DFT results

Task: estimate the LAK on r2SCAN geometries result for the nearest metal to an H on metal at interstitial H (charge -1) in a-InGaZnO₄ (cooling rate 3 K/ps) (remark: such values missed their lab check; a learned potential made the glass; some sites include a lasting rearrangement of the glass; most sites probably have a lower form).
Answer: ⁶⁷Zn nuclear quadrupole coupling constant C_Q (mean absolute value, 16 sites with Zn in that position) 20.4 MHz, ⁶⁷Zn C_Q magnitude (min of 16 Zn sites) 6.2 MHz, 16-site maximum of the magnitude of C_Q = eQV_zz/h for Zn-67 where the atom in question is Zn 36.5 MHz, standard deviation (1σ) of the magnitude of the ⁶⁷Zn quadrupolar coupling constant C_Q over 16 Zn sites 10.0 MHz and size of the quadrupole coupling C_Q of ⁶⁷Zn, mean over the 6 sites where it's bonded to 4 O and 1 H 20.7 MHz